Computed values

compound & space group & functional & computed electronic band gap [eV] \\
\hline
AlAsInP & Cm & HSE06 hybrid DFT & 1.86 \\
Al₅AsPSb₃ & Imm2 & PBEsol+D3(BJ) & 0.91 \\